DFT results

[ωB97M-V/C-PCM//B3LYP-D4] cleavage of the Si-O bond in the hydrogen silsesquioxane model cluster SiH3-OSiH3 by aqueous HF2⁻, 3 additional explicit H₂O, etchant at 1 mol L⁻¹, associative reaction path (remark: this method missed its lab check): activation free energy at 25 °C (largest rise from the reactants or any earlier minimum) = 64.3 kJ/mol, log₁₀(k_TST/s⁻¹) per bond (25 °C, [etchant] = 1 M) = 1.5
[ωB97M-V/SMD//B3LYP-D4] reaction in which H2O2 in water oxidizes the indium–nitrogen bond of the InN model cluster In(OH)2(H2O)-NH2, stepwise oxidation mechanism, 3 additional explicit waters, etchant concentration 1 mol/L (remark: this method missed its lab check; probably too high, as this functional overestimates saddles with a long O-O bond; the metal has fewer neighbors than in many solids, so may react far more easily than its film; the metal may hold too few waters; ωB97M-V's barriers on metals are below measured ones): activation free energy at 25 °C (largest rise from the reactants or any earlier minimum) = 142.2 kJ/mol, log₁₀(k_TST/s⁻¹) per bond (25 °C, [etchant] = 1 M) = -12.1